Calculated properties

Si dangling bond (backed by three Si) with N in place of the Si near the interface of SiO2 on Si0.75Ge0.25(001) strained to Si, at a depth of 0.8 Å in the Si0.75Ge0.25 from interface 2 / HISS (remark: one site in one model; not checked against measurements) / passivation reaction energy (negative if exothermic) exchanging atoms with N2 molecules and Si (Fermi level at mid-gap of Si0.75Ge0.25): -0.08 eV